At the r2SCAN meta-GGA level, a substitutional Rh impurity at the Mg site in rutile MgF$_{2}$ shows a d$_{NN}$(Rh–F) at q = +2 of 1.90 angstrom, a rhodium displacement from the lattice site in the +2 charge state of 0.02 angstrom, a d$_{NN}$(Rh–F) at q = +1 of 1.98 angstrom, a rhodium displacement from the lattice site in the +1 charge state of 0.01 angstrom, a d$_{NN}$(Rh–F) at q = 0 of 2.05 angstrom and a rhodium displacement from the lattice site in the 0 charge state of 0.01 angstrom.
At the HSE06 hybrid DFT level, Rh on Ca's site in CaF2 (Fm-3m) shows a d$_{NN}$(Rh–F) at q = +3 of 1.98 angstrom, a rhodium displacement from the lattice site in the +3 charge state of 0.01 angstrom, a d$_{NN}$(Rh–F) at q = +2 of 1.96 angstrom, a rhodium displacement from the lattice site in the +2 charge state of 0.00 angstrom, a d$_{NN}$(Rh–F) at q = +1 of 2.00 angstrom and a rhodium displacement from the lattice site in the +1 charge state of 0.00 angstrom.